Computed values

Cu2Ti3Sc (P4mm)
functional: DFT-r2SCAN
ρλ product along the least favorable axis: 70.2 ×10⁻¹⁶ Ω m²

InY3Se2 (Immm)
functional: r2SCAN+rVV10
incompressibility: 71 GPa

Ca2Cu (Pnma)
functional: r2SCAN+rVV10
calcium 3d density of states at the Fermi energy per eV per calcium atom: 0.55
copper 3d density of states at the Fermi energy per eV per copper atom: 0.051

C14 Laves phase ThMn2 (P63/mmc)
functional: DFT-r2SCAN
formation energy: -0.02 eV/atom

ZrPaBr5 (P2_1/m)
functional: r2SCAN+rVV10
Pa atomic magnetic moment μ(Pa): 1.44 μB
Zr atomic magnetic moment μ(Zr): -0.07 μB

C11H16ClN5O2 (Cc)
functional: DFT-r2SCAN
r2SCAN band gap before spin-orbit correction: 3.83 eV

WTi3 (P2_1/m)
functional: DFT-r2SCAN
mean imaginary dielectric constant ε₂ due to interband transitions at wavelengths of 800 to 2500 nm: 44

PuSb2 (Cmce)
functional: r2SCAN+rVV10
calculated Eg (with SOC): 0.00 eV